First-principles data

Al₂CuZr [P4/mmm] was studied in r²SCAN, where its energy of formation equals -0.45 eV per atom.
AuH₂K [Immm] was studied in vdW-DF-cx, where its energy of formation equals -0.12 eV per atom.
Within AM05, Li3VS3Se [R3m] is found to have an energy of formation of -1.02 eV per atom.
As₂BaMg₂ [Fddd] was studied in HSE06 (remark: doubtful: it includes the strain energy of another functional's geometry), where its energy of formation equals -1.05 eV per atom.
Ba2Ag [R-3m] was studied in PET-OMAD-S (machine-learned potential), where its energy of formation equals -0.05 eV per atom.
AlGa₃InSb₅ [R3m] was studied in rev-vdW-DF2 (remark: doubtful: it includes the strain energy of another functional's geometry), where its energy of formation equals -0.10 eV per atom.
Br₃LiSn [P2₁/m] was studied in GAM (remark: doubtful: it includes the strain energy of another functional's geometry), where its energy of formation equals -1.13 eV per atom.
LiBS2 [I-42d] was studied in GGA-PBEsol, where its energy of formation equals -0.86 eV per atom.
Within r2SCAN+SOC, AsBiTe₃ [P2₁/m] (remark: doubtful: it includes the strain energy of another functional's geometry) is found to have an energy of formation of -0.03 eV per atom.
Within GGA-PBEsol, As₆Ga₄In₃Sb [Cm] is found to have an energy of formation of -0.21 eV per atom.
Within r²SCAN, N₂NbTa [P6̄2m] is found to have an energy of formation of -1.34 eV per atom.
BeZn4SSe4 [R3m] was studied in r²SCAN, where its energy of formation equals -0.87 eV per atom.